Calculations on single Ta atom on freestanding 1H-MoSe2 monolayer with two adjacent Se column vacancies (four Se atoms missing) with r2SCAN+rVV10 (remark: not checked against measurements; leaving the opening costs more; at its deepest site the atom has taken the place of one Mo, which it pushed off) yield a through-sheet diffusion barrier from the deepest site of 0.91 eV.
Calculations on Zn adatom on free-standing 1L 1H-MoTe2 with one V_Mo point defect with HSE06+rVV10 on r2SCAN+rVV10 geometries (remark: not checked against measurements) yield a through-sheet diffusion barrier from the deepest site of 2.34 eV.